First-principles data

Q: What does HSE06 + one-dimensional multiphonon theory give for Pt_i in β-Si3N4 (P63/m, #176) (spin state with total moment 0 μB for defect charge 0 and 1 μB for defect charge -1) (remark: one charge is never the lowest (negative U); such values missed their lab check badly, and real capture can be far faster)?
A: The direct multiphonon capture cross-section at 300 K (electron capture at charge 0) is 8.1e-16 cm², the direct multiphonon capture cross-section at 150 K (electron capture at charge 0) is 9.9e-16 cm², the direct multiphonon capture cross-section at 450 K (electron capture at charge 0) is 7.7e-16 cm², the direct multiphonon capture coefficient at 300 K (electron capture at charge 0) is 1.1e-08 cm³/s and the activation energy of the capture cross-section near 300 K (electron capture at charge 0) is 0.00 eV.

Q: What does r2SCAN + one-dimensional multiphonon theory with HSE06 coupling give for Co_i in m-HfO2 (spin state with total moment 2 μB for defect charge +3 and 1 μB for defect charge +2) (remark: the host also self-traps holes; the repulsion is overstated; such values missed their lab check badly, and real capture can be far faster)?
A: The direct multiphonon capture cross-section at 300 K (hole capture at charge +2) is 2.6e-20 cm².